Calculated properties

Task: estimate the ωB97X-D3(BJ) result for the gas-phase formation of Ta(CH$_{3}$)Cl$_{4}$ and CH$_{4}$ from Ta(CH$_{3}$)$_{2}$Cl$_{3}$ and HCl by protonolysis.
Answer: bond length r(Ta–C) (reactant 1, reacting bond) 2.14 Å, MBO(Ta–C) for the reacting bond in the first reactant 1.11, Hirshfeld stockholder charge of the first reactant's tantalum atom 0.65 e, d(H–Cl) of the reacting bond in the second reactant 1.28 Å and Mayer bond order in reactant 2 of the H–Cl bond involved in the reaction 0.99

Task: estimate the ωB97X-D3(BJ) result for the gas-phase ligand exchange TaCp(CO)4 + Al(CH3)3 → Ta(CH3)(CO)4 + Al(CH3)2Cp.
Answer: distance between the newly bonded Ta and C atoms in the first product 2.21 Å, Mayer bond order of the first product's new tantalum–carbon bond 0.98, Hirshfeld atomic charge of tantalum in product 1 0.39 e, Al-C distance (new bond, second product) 2.26 Å, Mayer bond order (MBO) of the newly formed Al–C bond in the second product 1.88 and partial atomic charge of aluminum in the second product (Hirshfeld method) 0.50 e